Computed values

Within DFT (r2SCAN), the Mn-F pair (Mn on Cu's site and F on Cu's site) in Cu (Fm-3m) (108-site supercell, 4.59 Å apart, on lattice sites 4.37 Å apart, sharing no host neighbours) is found to have a shortest F-Cu distance of 2.23 Å and a displacement of F off the lattice site of 0.39 Å.